First-principles data

Q: What does r²SCAN give for Nb2Pb3O8 (C2)?
A: The mass per unit volume is 7.364 g/cc, the mean nearest-neighbour distance is 1.978 Å, the lattice parameter a is 9.931 Å, the b-axis lattice constant is 6.417 Å, the length of lattice vector c is 7.618 Å and the angle β between the conventional lattice vectors a and c is 119.7 degrees.

Task: estimate the GGA-PBEsol result for zinc blende AlN (+0.8% (001) biaxial strain).
Answer: mass per unit volume 3.223 g/cc, mean nearest-neighbour distance 1.900 Å, min. N–1NN distance 1.900 Å, maximum first-shell bond length around nitrogen 1.900 Å and strain perpendicular to the (001) plane -0.902 %
In the lab, unstrained AlN (point group 6mm, P63mc) shows a density of 3.26 g/cm³.

Q: What does r²SCAN give for Hf2N2O (Cc)?
A: The mass per unit volume is 10.72 g/cc, the mean nearest-neighbour distance is 2.046 Å, the lattice parameter a is 9.321 Å, the b-axis lattice constant is 5.488 Å, the length of lattice vector c is 5.814 Å and the angle β between the conventional lattice vectors a and c is 123.3 degrees.

Task: estimate the GGA-PBEsol result for GeSi3C4 (P3m1).
Answer: mass per unit volume 3.938 g/cc, mean nearest-neighbour distance 1.898 Å, lattice parameter a 3.124 Å, length of lattice vector c 10.23 Å and average nearest-neighbor distance at the 4-coordinate Ge site 1.953 Å

Task: estimate the GGA-PBEsol result for FeSb (P6_3/mmc) (remark: doubtful).
Answer: mass per unit volume 8.973 g/cc, mean nearest-neighbour distance 2.527 Å, lattice parameter a 3.915 Å, length of lattice vector c 4.953 Å and average nearest-neighbor distance at the 6-coordinate Sb site 2.577 Å
Measurements on it find a density of 8.05 g/cm³ (hexagonal, X-ray diffraction) and a = 4.06, c = 5.13 Å (NiAs type).

Task: estimate the GGA-PBEsol result for SnTiSr2O6 (Pmm2).
Answer: mass per unit volume 5.749 g/cc, mean nearest-neighbour distance 2.097 Å, lattice parameter a 3.983 Å, b-axis lattice constant 7.929 Å, length of lattice vector c 4.004 Å and average nearest-neighbor distance at the 8-coordinate Sr site 2.780 Å

Q: What does PBE+D3(BJ) give for VHfSe4 (P2/m)?
A: The mass per unit volume is 7.044 g/cc, the mean nearest-neighbour distance is 2.549 Å, the lattice parameter a is 5.927 Å, the b-axis lattice constant is 3.533 Å, the length of lattice vector c is 6.140 Å and the angle β between the conventional lattice vectors a and c is 90.10 degrees.

Q: What does LDA give for GaLuYN3 (P3m1)?
A: The mass per unit volume is 8.728 g/cc, the mean nearest-neighbour distance is 2.258 Å, the lattice parameter a is 3.268 Å, the length of lattice vector c is 7.725 Å and the average nearest-neighbor distance at the 6-coordinate Lu site is 2.303 Å.

Q: What does r²SCAN give for Hf2ScKO6 (Amm2)?
A: The mass per unit volume is 6.544 g/cc, the mean nearest-neighbour distance is 2.085 Å, the lattice parameter a is 8.136 Å, the b-axis lattice constant is 5.659 Å, the length of lattice vector c is 5.919 Å and the average nearest-neighbor distance at the 6-coordinate Hf site is 2.069 Å.

Q: What does GGA-PBEsol give for P2-CoNaO2?
A: The mass per unit volume is 5.072 g/cc, the mean nearest-neighbour distance is 2.025 Å, the lattice parameter a is 2.886 Å, the length of lattice vector c is 10.34 Å and the d_min(Co–any atom) is 1.924 Å.

Task: estimate the GGA-PBEsol result for Hf5Si3 (P6_3/mcm).
Answer: mass per unit volume 11.20 g/cc, mean nearest-neighbour distance 2.700 Å, lattice parameter a 7.831 Å, length of lattice vector c 5.454 Å and avg. 1NN shell distance (Hf site) 3.059 Å
Experimentally, it has a density of 10.83 g/cm³ (Mn5Si3 type) and a = 7.89, c = 5.558 Å (Mn5Si3 type).

Task: estimate the GGA-PBE result for TiCuInAl (P4mm).
Answer: mass per unit volume 6.368 g/cc, mean nearest-neighbour distance 2.696 Å, lattice parameter a 2.996 Å, length of lattice vector c 7.357 Å and average nearest-neighbor distance at the 13-coordinate Ti site 2.963 Å

Q: What does PBE+D3(BJ) give for SnSrBa2H8 (P4mm)?
A: The mass per unit volume is 4.434 g/cc, the mean nearest-neighbour distance is 2.296 Å, the lattice parameter a is 4.328 Å, the length of lattice vector c is 9.776 Å and the average nearest-neighbor distance at the 5-coordinate Sr site is 2.356 Å.

Task: estimate the PBE+D3(BJ) result for PbGeP2 (P3m1).
Answer: mass per unit volume 5.285 g/cc, mean nearest-neighbour distance 2.417 Å, lattice parameter a 3.811 Å, length of lattice vector c 8.536 Å and average nearest-neighbor distance at the 4-coordinate Ge site 2.390 Å

Q: What does rev-vdW-DF2 give for Pb2SSe (P4/nmm) (relaxed from the Pmn2_1 phase)?
A: The mass per unit volume is 7.804 g/cc, the mean nearest-neighbour distance is 2.989 Å, the lattice parameter a is 4.288 Å, the length of lattice vector c is 12.16 Å and the d_min(Pb–any atom) is 2.962 Å.

Q: What does LDA give for V2TiRuO8 (Imm2)?
A: The mass per unit volume is 5.392 g/cc, the mean nearest-neighbour distance is 1.837 Å, the lattice parameter a is 6.425 Å, the b-axis lattice constant is 6.484 Å, the length of lattice vector c is 5.601 Å and the average nearest-neighbor distance at the 6-coordinate Ru site is 1.958 Å.

Task: estimate the GGA-PBE result for SbAgSn2Al2 (P-6m2).
Answer: mass per unit volume 6.273 g/cc, mean nearest-neighbour distance 2.933 Å, lattice parameter a 5.004 Å, length of lattice vector c 6.361 Å and average nearest-neighbor distance at the 11-coordinate Al site 3.165 Å

Q: What does GGA-PBEsol give for Nb4Ag (I4/mmm)?
A: The mass per unit volume is 9.144 g/cc, the mean nearest-neighbour distance is 2.826 Å, the lattice parameter a is 3.337 Å, the length of lattice vector c is 15.64 Å and the average nearest-neighbor distance at the 14-coordinate Nb site is 3.017 Å.

Q: What does GGA-PBEsol give for MoSiC2 (P-4m2)?
A: The mass per unit volume is 5.288 g/cc, the mean nearest-neighbour distance is 1.935 Å, the lattice parameter a is 3.120 Å, the length of lattice vector c is 4.776 Å and the average nearest-neighbor distance at the 4-coordinate Mo site is 2.028 Å.

Q: What does GGA-PBE give for MnZnTe2 (C2/m)?
A: The mass per unit volume is 6.504 g/cc, the mean nearest-neighbour distance is 2.847 Å, the lattice parameter a is 7.051 Å, the b-axis lattice constant is 4.051 Å, the length of lattice vector c is 7.091 Å and the angle β between the conventional lattice vectors a and c is 108.8 degrees.

Q: What does GGA-PBEsol give for NbCo (Pm-3m)?
A: The mass per unit volume is 9.022 g/cc, the mean nearest-neighbour distance is 2.628 Å, the lattice parameter a is 3.035 Å and the average nearest-neighbor distance at the 8-coordinate Nb site is 2.628 Å.

Q: What does GGA-PBE give for SnGeS4 (Cmmm)?
A: The mass per unit volume is 3.941 g/cc, the mean nearest-neighbour distance is 2.459 Å, the lattice parameter a is 8.571 Å, the b-axis lattice constant is 8.579 Å, the length of lattice vector c is 3.662 Å and the average nearest-neighbor distance at the 3-coordinate S site is 2.522 Å.

Task: estimate the GGA-PBEsol result for SnSrRb2IBr5 (Pmmm).
Answer: mass per unit volume 3.636 g/cc, mean nearest-neighbour distance 3.133 Å, lattice parameter a 5.798 Å, b-axis lattice constant 6.110 Å, length of lattice vector c 11.65 Å and average nearest-neighbor distance at the 6-coordinate Sr site 2.974 Å

Q: What does GGA-PBEsol give for SnTi4C3Ge2 (P3m1)?
A: The mass per unit volume is 5.024 g/cc, the mean nearest-neighbour distance is 2.114 Å, the lattice parameter a is 3.295 Å, the length of lattice vector c is 17.27 Å and the avg. 1NN shell distance (Ti site) is 1.991 Å.

Task: estimate the GGA-PBE result for ZrHfO4 (Pmc21).
Answer: mass per unit volume 7.690 g/cc, mean nearest-neighbour distance 2.096 Å, lattice parameter a 3.445 Å, b-axis lattice constant 5.431 Å, length of lattice vector c 7.703 Å and average nearest-neighbor distance at the 7-coordinate Hf site 2.154 Å

Task: estimate the GGA-PBE result for Sr2HfZrO6 (P4/mmm).
Answer: mass per unit volume 6.237 g/cc, mean nearest-neighbour distance 2.252 Å, lattice parameter a 4.160 Å, length of lattice vector c 8.322 Å and average nearest-neighbor distance at the 6-coordinate Zr site 2.081 Å

Task: estimate the GGA-PBE result for SnTiAs2Se2 (Imm2).
Answer: mass per unit volume 5.890 g/cc, mean nearest-neighbour distance 2.613 Å, lattice parameter a 3.584 Å, b-axis lattice constant 5.555 Å and avg. 1NN shell distance (Se site) 3.149 Å

Task: estimate the GGA-PBEsol result for Hg2PF (R3m).
Answer: mass per unit volume 8.105 g/cc, mean nearest-neighbour distance 2.456 Å, lattice parameter a 4.218 Å, length of lattice vector c 18.00 Å and average nearest-neighbor distance at the 4-coordinate F site 2.541 Å

Task: estimate the GGA-PBE result for TaNb2VSi4 (Pmm2).
Answer: mass per unit volume 7.148 g/cc, mean nearest-neighbour distance 2.606 Å, lattice parameter a 3.221 Å, b-axis lattice constant 7.945 Å, length of lattice vector c 4.812 Å and average nearest-neighbor distance at the 10-coordinate V site 2.704 Å

Task: estimate the GGA-PBE result for Ag3InO2 (R-3m).
Answer: mass per unit volume 6.496 g/cc, mean nearest-neighbour distance 2.138 Å, lattice parameter a 6.492 Å, length of lattice vector c 9.885 Å and average nearest-neighbor distance at the 2-coordinate Ag site 2.094 Å

Q: What does GGA-PBEsol give for ZnAgTi2 (P4/mmm)?
A: The mass per unit volume is 7.162 g/cc, the mean nearest-neighbour distance is 2.748 Å, the lattice parameter a is 2.812 Å, the length of lattice vector c is 7.884 Å and the average nearest-neighbor distance at the 14-coordinate Ag site is 3.010 Å.

Task: estimate the GGA-PBEsol result for Y2NAs (P3m1).
Answer: mass per unit volume 4.613 g/cc, mean nearest-neighbour distance 2.381 Å, lattice parameter a 4.022 Å, length of lattice vector c 6.853 Å and avg. 1NN shell distance (Y site) 2.355 Å